Calculated properties

- MgCd2SeTe2 (11-20) [#156], 9.1 Å thick film: DFT (PBE) γ_surf 0.22 J m⁻²
- Cd2HgSeTe2 (11-20) [#156], 4.5 Å thick film: PET-OMat-S+D3(BJ) (machine-learned potential) γ_surf 0.29 J m⁻²